First-principles data

The B_Ga-Mn_Ga associate in GaN (charge 0, C1 symmetry, local vibrational mode: the 6th highest of 9, in a phonon gap) was studied in r2SCAN (remark: its lab check passed, but had no case like this), where its harmonic vibrational frequency shift on substituting ¹⁰B for the defect's ¹¹B equals 4.2 1/cm.